Calculated properties

Formula; Space group; Case; Functional; Result
Bi6Cr2O15; Ccc2; -; HSE06; theoretical band gap Eg 3.67 eV
Ca3Y4O9; R32; -; r2SCAN+rVV10; formation enthalpy -3.53 eV atom⁻¹
YCrTeO6; P-31c; -; HSE06; "maximum magnetic moment on an individual atom 2.44 μ_B; magnetization 0.00 T; energy of the lowest non-ferromagnetic order relative to the ferromagnetic state -4 meV per magnetic atom"
BaMn2O3; Immm; neutral missing O atom; r2SCAN with the RPA's correction; RPA-corrected vacancy formation energy of the most electronegative element 5.31 eV